alpha-GaN, Al_Ga-Ca_Ga pair, charge 0, spin 1/2, about C1 symmetry, nucleus: Ga with 4 N at 1.93 to 1.96 Å, 1.96 Å from the atom with the most spin
functional: HSE06
remark: the isotropic part lacks core polarization
isotropic ⁶⁹Ga hyperfine coupling a: -96.5 MHz
axial ⁶⁹Ga hyperfine coupling b (A∥ = a + 2b): 1.35 MHz